Calculated properties

C15 Ni2Zr (111) (outermost layer a half layer of Zr, subsurface 3 Ni) was studied in r²SCAN, where its electron work function equals 3.40 eV.
Within r²SCAN, the (100) surface of Ti4C3N (Pm-3m) (ending in Ti2CN over Ti2C2) is found to have an electron work function of 3.61 eV.